| compound | symmetry | case | theory | remark | ΔE<sub>f</sub> [eV] |
|---|---|---|---|---|---|
| SrCaSn2Te4 | P2/m | neutral Sn vacancy (site 1 of 2), 32-atom cell, from the pure elements | DFT (r2SCAN) | - | 1.51 |
| SnGe9Si6 | R3m | neutral Ge vacancy (site 2 of 9), 48-atom cell, from the pure elements | vdW-DF2 | doubtful: it includes the strain energy of another functional's geometry | 1.35 |
| TaW<sub>3</sub>Se<sub>6</sub>Te<sub>2</sub> | P-6m2, hexagonal | neutral W vacancy (next to 6 Se), 36-atom simulation cell, with respect to the elemental phases | rVV10 | - | 3.90 |
| Ti<sub>10</sub>CuSb<sub>5</sub> | C2, monoclinic | neutral Sb vacancy (next to 10 Ti), 32-atom simulation cell, with respect to the elemental phases | mBEEF | doubtful: it includes the strain energy of another functional's geometry | 4.21 |
| Ta2CuAl5 | P4/mmm | neutral Al vacancy (next to 6 Al, 2 Cu and 4 Ta), 32-atom cell, from the pure elements | PET-MAD-S 1.6 (machine-learned potential) | - | 3.10 |
| Pd<sub>3</sub>NiS<sub>4</sub> | P4<sub>2</sub>/m, tetragonal | neutral S vacancy, 32-atom simulation cell, with respect to the elemental phases | hybrid DFT (HSE06) | doubtful: it includes the strain energy of another functional's geometry | 3.35 |
| Ba<sub>2</sub>Pd<sub>6</sub>AlB | C2/m, monoclinic | neutral native Ba interstitial, 30-atom simulation cell, with respect to the elemental phases | PET-MAD-S 1.6 (machine-learned potential) | doubtful | 1.99 |
| Ti<sub>3</sub>Ir<sub>2</sub>Pd | P4/mmm, tetragonal | neutral Ir vacancy, 24-atom simulation cell, with respect to the elemental phases | hybrid DFT (HSE06) | doubtful: it includes the strain energy of another functional's geometry | 2.71 |
| ScPdGa | P-6m2, hexagonal | neutral Pd vacancy, 36-atom simulation cell, with respect to the elemental phases | hybrid DFT (HSE06) | doubtful: it includes the strain energy of another functional's geometry | 2.53 |
| CaMn<sub>2</sub>NAs | Cmcm, orthorhombic | neutral Mn antisite on the Ca site, 30-atom simulation cell, with respect to the elemental phases | hybrid DFT (HSE06) | doubtful: it includes the strain energy of another functional's geometry | 2.54 |
| VRuIr<sub>6</sub> | P4/mmm, tetragonal | neutral Ir antisite on the Ru site, 32-atom simulation cell, with respect to the elemental phases | DFT (LDA) | doubtful: it includes the strain energy of another functional's geometry | 0.07 |
| TlCr5S8 | C2/m | neutral Cr vacancy (site 1 of 3), 28-atom cell, from the pure elements | DFT-PBEsol | not the ground state; doubtful: it relaxed to a cell whose proportions differ from the given one's by over 8% | 2.42 |